First-principles data

W substituting for Al at the (211) twin boundary in θ-CuAl2, one solute atom per 0.74 nm²
functional: DFT (r2SCAN)
remark: not checked against measurements
lowest segregation energy, referenced to a substitutional site in bulk CuAl2 (negative values favour segregation): -0.81 eV